DFT results

Si(100) 2×1 with both atoms of every dimer bearing one H, etch step (*Si)SiF3 + HF(g) + NH3(g) → *SiH + NH3(g) + SiF4(g) (HF breaking the last Si-Si back bond, with NH3 as the proton's relay; once the site has reacted with 2 HF), 1.18 nm² cell / RPBE//r2SCAN+rVV10 (remark: not checked against measurements) / co-adsorption energy of both molecules before reaction (negative if bound) -0.46 eV / energy of the separated products relative to the separated reactants -1.81 eV / reaction energy with products still adsorbed, relative to the separated reactants -1.44 eV / combined desorption energy of the two gas-phase products -0.37 eV
substrate-free ZrO2 film with a thickness of 8 cation layers, cut parallel to the (101) plane of the polar Pca21 crystal, polar axis c, at +1.5% biaxial strain, with 1 × (OH⁻ added on the positive face and H⁺ added on the negative face) per 38 Å² cell / r2SCAN+rVV10 (remark: not checked against measurements) / bulk-referenced out-of-plane strain between cation planes 1 and 2 (labeled from the face with positive bound polarization charge) -23.2 % / bulk-referenced out-of-plane strain between cation planes 2 and 3 (labeled from the face with positive bound polarization charge) 9.1 % / bulk-referenced out-of-plane strain between cation planes 3 and 4 (labeled from the face with positive bound polarization charge) -2.6 % / bulk-referenced out-of-plane strain between cation planes 4 and 5 (labeled from the face with positive bound polarization charge) 1.8 % / bulk-referenced out-of-plane strain between cation planes 5 and 6 (labeled from the face with positive bound polarization charge) -2.2 % / bulk-referenced out-of-plane strain between cation planes 6 and 7 (labeled from the face with positive bound polarization charge) 5.8 %